DFT results

When one impact of a neutral 25 eV Ar atom on Si0.5Ge0.5(100)-(2×1), with one Cl on each dimer atom (incident along the normal, aimed at a point 0.1 Å from the highest atom, which is Cl, on a line that passes 0.10 Å from Cl 2.0 Å above the top and 0.75 Å from Ge at the top, slab at 0 K, at the moment of the greatest force on the projectile) is calculated with r2SCAN (remark: not checked against measurements; one trajectory, not a mean), the potential energy V (zero for the slab at rest with the projectile far away) is 14.07 eV.
When the reaction NH* + O* → OH* + N* on Mo/Si-terminated tetragonal MoSi2(110) is calculated with rev-vdW-DF2 (remark: this method missed its lab check), the activation energy Ea (reference: reactants adsorbed separately) is 1.20 eV.
When F-exchanged Si(100)-(2×1):Cl (one Cl per dimer atom) with 3.4 Cl per nm² converted to F (in-plane supercell area: 1.18 nm2) is calculated with r²SCAN+rVV10 (remark: from a provisional projection), the ICOHP(F-Si), mean for added F bonded to 1 Si is -8.16 eV and the mean fluorine–silicon bond order (ICOBI) for added fluorine bound to 1 Si is 0.67.
We ran RPBE//rev-vdW-DF2 on the surface step CH3C(O)CHCHCHCH* + O* → CH3C(O)CHCHCHC* + OH* on the (0001) face of ruthenium (remark: close to its periodic image, so may depend on the cell's size) and found that its activation energy Ea (reference: reactants adsorbed separately) is 1.38 eV.
When the gas-phase dissociation AlOBr⁻ → AlO + Br⁻ is calculated with ωB97M-V//ωB97X-D3(BJ) (remark: not checked against measurements), the E_diss at 0 K is 2.09 eV.
We ran RPBE on the Σ13 (001) twist grain boundary in fcc Cu (remark: the same calculation in r2SCAN missed its lab check) and found that its grain-boundary energy, γGB is 0.610 J/m².
We ran r2SCAN on an H atom (neighbours Ga at 1.66 Å (which has 3 O), Zn at 1.75 Å (3 O); nearest O at 2.65 and 2.68 Å) at an O vacancy holding one H (charge 0; as H on metal; the missing O was bonded to 1 In, 1 Ga and 2 Zn; nearest metals Ga at 1.9 Å, Zn at 2.0 Å, In at 2.2 Å, Zn at 2.7 Å and Ga at 3.5 Å) in low-density a-InGaZnO4 (ρ = 5.53 g/cm³) (remark: a learned potential made the glass; it may ionize in a larger cell; this form is never the stable one in HSE06) and found that its s-orbital spin population in the atom's PAW sphere is 0.008 electrons.
We ran harmonic transition-state theory on optB88-vdW//rev-vdW-DF2 on the reaction Mo((CH3)3CN)2(N(CH3)2)2(NH)* → Mo((CH3)3CN)2(N(CH3)2)2* + NH* on Mo/N-terminated β-Mo2N(001) (remark: the same calculation in rev-vdW-DF2 missed its lab check on barriers) and found that its log10 of the rate constant of the forward reaction in s⁻¹ at 200 °C is 7.6, its log10 of the rate constant of the forward reaction in s⁻¹ at 300 °C is 8.6, its log10 of the rate constant of the forward reaction in s⁻¹ at 400 °C is 9.3 and its log10(k_rev/s⁻¹) at 300 °C, per site at unit coverages is -3.3.